DFT results

tetragonal ordered K0.5Na0.5TlTe2 in No. 97 | r2SCAN+rVV10 | volume: 33 Å³ per atom
rhombohedral CsBiSe2 in No. 166 | r2SCAN+rVV10 | volume: 34 Å³ per atom